{"compound": "Sc", "space_group": "P6_3/mmc", "method": "r²SCAN", "colour parameter L*": 75, "color coordinate a*": 3, "CIE 1976 b* coordinate": -1, "CIELAB chroma C*": 3}
{"compound": "SnSbSe4", "space_group": "P2/m", "method": "r²SCAN+rVV10", "colour parameter L*": 65, "color coordinate a*": -2, "CIE 1976 b* coordinate": -1, "CIELAB chroma C*": 2}